DFT results

compound, space group, case, theory, e²Qq/h of ¹¹⁵In [MHz], integrated spin magnetization in the atom's Voronoi volume [electrons]
bixbyite In2O3, Ia-3, "Rh on In's site, charge +1, spin 1/2, on the In site with 6 O at a mean 2.18 Å, about Ci symmetry, nucleus: In with 6 O at 2.13 to 2.24 Å, 3.34 Å from the atom with the most spin, mean of 2 alike", DD-PBE0 on HSE06 geometries, 135, -0.001